Computed values

Calculations on a neutral Pt-on-Al antisite defect (next to 6 Al and 6 Cu) in PtCu3Al3 [#160] (28-atom cell) with vdW-DF2 yield a D(E) averaged from about 0.4 eV below to about 0.4 eV above E_F of 0.371 states/eV per atom.